HfTa3Si2 (Fmm2), (110) surface, 8.8 Å film by r²SCAN+SOC → calculated electronic band gap 0.00 eV